{"formula": "ordered Hf₀.₅Ti₀.₅SSe", "sg": "P3̄m1", "xc": "r²SCAN+D3(BJ)", "average volume per atom [Å³ per atom]": 22.0}
{"formula": "MgPPb₂Sb", "sg": "Cmc2₁", "xc": "PBEsol", "remark": "doubtful: the gap is so narrow that the bands may be inverted", "harmonic average of the effective mass of holes over crystal directions [mₑ]": 0.141}
{"formula": "CoMnNbPt", "sg": "Pmmm", "xc": "PBEsol", "Hill-averaged shear modulus GH [GPa]": 132.7, "E_VRH [GPa]": 334.7, "νH": 0.261, "vL (polycrystal) [km/s]": 5.698, "shear sound speed (polycrystalline) [km/s]": 3.241, "elastic-constant Debye temperature TD [K]": 453.8}
{"formula": "Zr2CoPtSi2", "sg": "C2/m", "xc": "r2SCAN", "density of states within about 0.2 eV of the Fermi energy [states/eV per atom]": 0.460, "Hill-averaged shear modulus GH [GPa]": 113.9, "E_VRH [GPa]": 285.1, "νH": 0.252, "vL (polycrystal) [km/s]": 6.256, "shear sound speed (polycrystalline) [km/s]": 3.602}
{"formula": "ZnIn2CdF6", "sg": "P4/mmm", "case": "at 3 GPa", "xc": "r2SCAN", "average volume per atom [Å³ per atom]": 15.1}
{"formula": "FO₂RbSe", "sg": "P2₁/m", "xc": "SOGGA11", "calculated VBM–CBM gap [eV]": 3.66}
{"formula": "Br₂SSr₂", "sg": "R3̄m", "xc": "evGW0@r²SCAN", "calculated min. direct gap [eV]": 6.314}
{"formula": "Pt₂Se₅TeTi", "sg": "P3m1", "xc": "PBEsol", "density of states within about 0.2 eV of the Fermi energy [states/eV per atom]": 0.265}
{"formula": "NbAs2", "sg": "C2/m", "case": "started as C2", "xc": "PBEsol", "Hill-averaged shear modulus GH [GPa]": 97.01, "E_VRH [GPa]": 236.2, "energy relative to the C2/m phase [meV atom⁻¹]": 0.00, "νH": 0.217, "vL (polycrystal) [km/s]": 5.952, "shear sound speed (polycrystalline) [km/s]": 3.576}
{"formula": "TiHfN2", "sg": "R-3m", "xc": "PBEsol", "average volume per atom [Å³ per atom]": 10.4}
{"formula": "CaMo₂O₈Pb", "sg": "I4̄", "xc": "r2SCAN", "harmonic average of the effective mass of holes over crystal directions [mₑ]": 1.865, "median optical transition energy E_med [eV]": 7.335}
{"formula": "C₂₀H₈I₂Mn₂O₈S₂", "sg": "P1̄", "xc": "DD-RSH-CAM+SOC", "calculated min. direct gap [eV]": 4.520}